At the HSE06+D3 level, a two-dimensional (2D) nanosheet of Zr₂Sn₂S₇Se [Pm, #6] (thickness of 2 layers) shows a calculated lowest direct bandgap of 1.130 eV.
According to GW (G0W0@r²SCAN), Sn₂Si₅Ge₇ [P1, #1] has a calculated largest spacing between adjacent energy levels near the Fermi level of 0.837 eV and a calculated E_LUMO − E_HOMO of 0.837 eV.